Computed values

Formula	Symmetry	Case	Functional	Mean distance to the nearest neighbour [Å]	Distance between the film's outermost nuclei [Å]	Shortest distance between two atoms [Å]
Ti4MnRh3	P4/mmm	(110)-oriented surface, film 6.3 angstroms in thickness	DFT (r2SCAN)	2.549	4.548	2.428
HgZn4S2Te3	R3m	(11-20) surface, 4.1 Å film	DFT (r2SCAN)	2.406	3.159	2.253